Computed values

When KLi3Pa4S12 in Im-3 is calculated with r2SCAN meta-GGA, the heat of formation is -1.70 eV per atom.

When Sc2Ni4Zn3 in Cmce is calculated with r2SCAN meta-GGA, the heat of formation is -0.37 eV per atom.

We ran r2SCAN meta-GGA on Ni6CuSn in P-6m2 and found that its heat of formation is 0.01 eV per atom.

When LaMg11In in C2/m is calculated with r2SCAN meta-GGA, the heat of formation is -0.12 eV per atom.